Simulation summary

At the PBE0-D3(BJ) level, gaseous As(NCO)3 shows an As-L bond length (L bound through N) of 1.840 angstrom, an intrinsic atomic orbital (IAO) charge of the central As atom of 1.14 e and a QTAIM atomic charge q(As) at the central atom of 1.73 e.